Simulation summary

When Ni₂Pd₂Si (nickel palladium silicide) [Cmmm, orthorhombic] (1/1 superlattice) is calculated with DFT (LDA), the average DOS within approximately ±0.4 eV of the Fermi level is 0.791 states/eV per atom.
We ran DFT-HSE06 on LiAu₂ intermetallic [Fd3̄m, cubic] and found that its average DOS within approximately ±0.4 eV of the Fermi level is 0.219 states/eV per atom.
We ran DFT (LDA) on Li₄Ni intermetallic [I4/mmm, tetragonal] (remark: doubtful: the average over energy may be far from the value at the Fermi level itself, and can even change the other way) and found that its average DOS within approximately ±0.4 eV of the Fermi level is 0.662 states/eV per atom.
When Nb₂Mo₂C₃ (niobium molybdenum carbide) [R3̄m, rhombohedral] (2/2 superlattice) is calculated with DFT-HSE06, the average DOS within approximately ±0.4 eV of the Fermi level is 0.356 states/eV per atom.
We ran SCAN+rVV10 on Ge1 La4 Si3 [Pmm2, orthorhombic] and found that its average DOS within approximately ±0.4 eV of the Fermi level is 0.754 states/eV per atom.
When BaMg2Pt [Cmcm] is calculated with DFT-PBEsol, the average DOS within approximately ±0.4 eV of the Fermi level is 0.546 states/eV per atom.
When Ti₂AgAu intermetallic [P2/m, monoclinic] (2/2 superlattice) is calculated with DFT-r2SCAN, the average DOS within approximately ±0.4 eV of the Fermi level is 0.746 states/eV per atom, the spin polarization P close to the Fermi level is 14.32 % and the largest local spin magnetic moment μ_spin is 1.071 μB.
When Na₂NiCuAs₂ (sodium nickel copper arsenide) [P6̄m2, hexagonal] is calculated with OFR2, the average DOS within approximately ±0.4 eV of the Fermi level is 0.601 states/eV per atom.
We ran DFT-r2SCAN on Nb₄Co₄InGa intermetallic [Pmc2₁, orthorhombic] (2/2 superlattice) and found that its average DOS within approximately ±0.4 eV of the Fermi level is 0.617 states/eV per atom.
When Nb2Ir3Ru3 [P-6m2] (1 + 1 superlattice) is calculated with DFT-HSE06, the average DOS within approximately ±0.4 eV of the Fermi level is 0.656 states/eV per atom.
When Ni₂Pd₂Au intermetallic [Pmmn, orthorhombic] (2/2 superlattice) is calculated with DFT-PBEsol, the average DOS within approximately ±0.4 eV of the Fermi level is 1.347 states/eV per atom, the spin polarization P close to the Fermi level is -57.43 % and the largest local spin magnetic moment μ_spin is 0.814 μB.
When La₂AgAuIn₆ intermetallic [P4mm, tetragonal] (1/1 superlattice) is calculated with DFT-PBEsol (remark: doubtful: differences from other cells or methods may come from unequal k-meshes, smearings or other settings), the average DOS within approximately ±0.4 eV of the Fermi level is 0.350 states/eV per atom.
When Hf₄IrNi₂Zn intermetallic [R3̄m, rhombohedral] is calculated with DFT-r2SCAN, the average DOS within approximately ±0.4 eV of the Fermi level is 0.599 states/eV per atom.
When zeta-Nb₄C₃ is calculated with DFT-PBEsol, the average DOS within approximately ±0.4 eV of the Fermi level is 0.350 states/eV per atom.
When Ag1 Au1 Hf1 Hg1 Li2 [Pc, monoclinic] (2/2 superlattice) is calculated with DFT-PBEsol, the average DOS within approximately ±0.4 eV of the Fermi level is 0.409 states/eV per atom.
We ran DFT-r2SCAN on ZrAuGa intermetallic [P6₃/mmc, hexagonal] and found that its average DOS within approximately ±0.4 eV of the Fermi level is 0.623 states/eV per atom, its Hill shear modulus is 58.12 GPa, its Young's modulus (Voigt–Reuss–Hill average) is 152.6 GPa, its elastic constant C11 is 261.5 GPa, its elastic constant C12 is 98.54 GPa and its elastic constant C13 is 104.2 GPa.
When Ti₂AlO (titanium aluminum oxide) [P6₃/mmc, hexagonal] is calculated with BEEF-vdW, the average DOS within approximately ±0.4 eV of the Fermi level is 0.623 states/eV per atom.
When PtAuIn₃ intermetallic [P2/m, monoclinic] (1/1 superlattice) is calculated with DFT-r2SCAN, the average DOS within approximately ±0.4 eV of the Fermi level is 0.295 states/eV per atom.
When YLuTa₂N₄ (yttrium lutetium tantalum nitride) [P3̄m1, trigonal] (1/1 superlattice) is calculated with DFT (LDA), the average DOS within approximately ±0.4 eV of the Fermi level is 0.043 states/eV per atom.
When Fe1 Hf2 Ni2 Ru1 V2 [Pmm2, orthorhombic] (2/2 superlattice) is calculated with DFT-r2SCAN, the average DOS within approximately ±0.4 eV of the Fermi level is 0.930 states/eV per atom.
We ran vdW-DF3-opt1 on As1 Ir2 La1 Si1 [I4mm, tetragonal] and found that its average DOS within approximately ±0.4 eV of the Fermi level is 0.459 states/eV per atom.
We ran DFT-r2SCAN on dizirconium carbide [P3̄m1, trigonal] and found that its average DOS within approximately ±0.4 eV of the Fermi level is 0.734 states/eV per atom.
We ran SOGGA on Sr3Ca3Sn2O [P-3m1] (2 + 2 superlattice) (remark: doubtful: the average over energy may be far from the value at the Fermi level itself, and can even change the other way) and found that its average DOS within approximately ±0.4 eV of the Fermi level is 0.338 states/eV per atom.
We ran r2SCAN+D3(BJ)-ATM on YLa₃O (yttrium lanthanum oxide) [Pm3̄m, cubic] and found that its average DOS within approximately ±0.4 eV of the Fermi level is 0.912 states/eV per atom.
When ZrTiAl6 [I4mm] (1 + 1 superlattice) is calculated with DFT (LDA), the average DOS within approximately ±0.4 eV of the Fermi level is 0.326 states/eV per atom, the Hill shear modulus is 92.57 GPa, the Young's modulus (Voigt–Reuss–Hill average) is 218.5 GPa, the highest Γ-point phonon frequency of the simulation cell is 355.6 cm^-1, the ν (Hill average) is 0.180 and the polycrystalline longitudinal sound velocity is 7.726 km s⁻¹.
When cadmium(II) telluride [P6₃/mmc, hexagonal] is calculated with SG4, the average DOS within approximately ±0.4 eV of the Fermi level is 0.283 states/eV per atom.
When Nb1 S1 Se1 [P3m1, trigonal] (3/3 superlattice) is calculated with r2SCAN+D3(BJ), the average DOS within approximately ±0.4 eV of the Fermi level is 0.532 states/eV per atom.
We ran DFT-PBEsol on BaCuGe₂ (barium copper germanide) [Cmcm, orthorhombic] and found that its average DOS within approximately ±0.4 eV of the Fermi level is 0.451 states/eV per atom.
When PuGaSn intermetallic [P6/mmm, hexagonal] (1/1 superlattice) is calculated with PBEsol+SOC, the average DOS within approximately ±0.4 eV of the Fermi level is 1.629 states/eV per atom, the largest local spin magnetic moment μ_spin is 4.916 μB and the max. abs. orbital moment on a single atom is 2.324 μB.
When MnFeIr4Co2 [Pmmm] (1 + 1 superlattice) is calculated with DFT-PBEsol, the average DOS within approximately ±0.4 eV of the Fermi level is 1.212 states/eV per atom, the spin polarization P close to the Fermi level is 21.61 %, the largest local spin magnetic moment μ_spin is 2.285 μB, the orbital contribution to the magnetic moment of the most magnetic element is 0.051 μB, the Hill shear modulus is 186.9 GPa and the Young's modulus (Voigt–Reuss–Hill average) is 464.0 GPa.
We ran DFT-r2SCAN on ScCo₂Al₂ intermetallic [I4/mmm, tetragonal] and found that its average DOS within approximately ±0.4 eV of the Fermi level is 0.563 states/eV per atom.
We ran r2SCAN-L on YAgGe (yttrium silver germanide) [P6₃/mmc, hexagonal] and found that its average DOS within approximately ±0.4 eV of the Fermi level is 0.326 states/eV per atom.